{"formula": "AgCsMgS2", "sg": "Cmme", "xc": "DFT-r2SCAN", "unit cell dimension a [angstrom]": 6.225, "b lattice parameter [angstrom]": 14.26, "c [angstrom]": 6.231, "mass per unit volume [g/cm³]": 3.953, "average nearest-neighbor distance [angstrom]": 2.637}
{"formula": "tetragonal SrHfO3", "sg": "I4/mcm", "case": "+1.5% biaxial strain in the (110) plane", "measured": "unstrained SrHfO3 (cubic perovskite, Pm-3m): band gap 6.1 eV", "xc": "DFT-HSE06", "calculated band gap Eg [eV]": 5.53}